Calculated properties

Bi$_4$TeSe$_5$ [Cm] was studied in r2SCAN+rVV10 (remark: doubtful: it includes the strain energy of another functional's geometry), where its enthalpy of mixing ΔH$_{mix}$ from the R3m end members Bi$_2$Te$_3$ and Bi$_2$Se$_3$ equals -0.018 meV per atom.
Bi$_2$TeSe$_2$ [Cm] was studied in r2SCAN+rVV10 (remark: doubtful: it includes the strain energy of another functional's geometry), where its enthalpy of mixing ΔH$_{mix}$ from the R3m end members Bi$_2$Te$_3$ and Bi$_2$Se$_3$ equals -3.281 meV per atom.
Bi$_2$Te$_2$Se [Cm] was studied in HSE06+D3(BJ) (remark: doubtful: it includes the strain energy of another functional's geometry), where its enthalpy of mixing ΔH$_{mix}$ from the R3m end members Bi$_2$Te$_3$ and Bi$_2$Se$_3$ equals 12.93 meV per atom.